Simulation summary

We ran r2SCAN with HSE06 band edges on Ba vacancy in BaSi(PO4)2 [C2/m] and found that its emission width at 300 K (electron capture at charge -1) is 0.85 eV.

When antisite copper on the tantalum sublattice (CuTa) in TaCuRb2Se4 [Fddd, orthorhombic] is calculated with r2SCAN+rVV10 with HSE06 band edges, the emission width at 300 K (hole capture at charge -2) is 0.29 eV.

When N on Br's site in ThNBr [P4/nmm] is calculated with r2SCAN+rVV10 with HSE06 band edges (remark: further charges may be stable), the emission width at 300 K (hole capture at charge -2) is 0.55 eV.

We ran r2SCAN+rVV10 with HSE06 band edges on antisite tellurium on the selenium sublattice (TeSe) in Al2TeSe2 [I41md, tetragonal] (remark: further charges may be stable) and found that its emission width at 300 K (hole capture at charge -2) is 0.55 eV.

When a titanium-for-aluminum substitution (TiAl) in kyanite (Al2SiO5) [P-1, triclinic] (atomic position 2i: 0.45, 0.7, 0.7) is calculated with HSE06, the emission width at 300 K (electron capture at charge +1) is 0.85 eV.

When an oxygen-for-chlorine substitution (OCl) in Nb2Cs5S4Cl9 [Immm, orthorhombic] (8l Wyckoff site, x = 0, y = 0.25, z = 0.13) is calculated with r2SCAN+rVV10 with HSE06 band edges, the emission width at 300 K (electron capture at charge 0) is 0.44 eV.

We ran r2SCAN with HSE06 band edges on a molybdenum-for-barium substitution (MoBa) in tetragonal TiBaO3 [P4mm, tetragonal] (remark: further charges may be stable; By its imaginary polar vibration the perfect crystal would distort at 0 K, and these numbers are for the undistorted form) and found that its emission width at 300 K (hole capture at charge +3) is 0.57 eV.

We ran r2SCAN with HSE06 band edges on Ga on Sn's site in La3Ga5SnO14 [P321] (remark: By its imaginary polar vibration the perfect crystal would distort at 0 K, and these numbers are for the undistorted form) and found that its emission width at 300 K (electron capture at charge 0) is 0.67 eV.

We ran r2SCAN with HSE06 band edges on Ga vacancy in GaAlN2 [P3m1] and found that its emission width at 300 K (electron capture at charge 0) is 0.46 eV.

When interstitial Mg in HfO2 [Pca21] is calculated with HSE06 (remark: further charges may be stable), the emission width at 300 K (hole capture at charge +1) is 0.74 eV.

When an antimony-for-germanium substitution (SbGe) in Ca2GeSiN4 [I-4, tetragonal] is calculated with r2SCAN with HSE06 band edges (remark: further charges may be stable), the emission width at 300 K (hole capture at charge -1) is 0.60 eV.

When a magnesium-for-copper substitution (MgCu) in Cu2AgPS4 [Pmn21, orthorhombic] is calculated with r2SCAN with HSE06 band edges (remark: further charges may be stable), the emission width at 300 K (hole capture at charge -1) is 0.41 eV.

We ran HSE06 on F on O's site in Ba3Lu4O9 [R3] (site 9b at 0.0 0.54 0.58) and found that its emission width at 300 K (hole capture at charge 0) is 0.51 eV.

When the oxygen self-interstitial (O_i) in ZnTiB2O6 [P21/c, monoclinic] is calculated with r2SCAN with HSE06 band edges, the emission width at 300 K (electron capture at charge -1) is 0.83 eV.

When a Fe dopant on a Tm site in thulium silver selenide (TmAgSe2) [P2_12_12_1] is calculated with r2SCAN with HSE06 band edges (remark: further charges may be stable), the emission width at 300 K (electron capture at charge 0) is 0.28 eV.

When Cl on F's site in ZnPdF6 [R-3] is calculated with r2SCAN with HSE06 band edges, the emission width at 300 K (electron capture at charge +1) is 0.36 eV.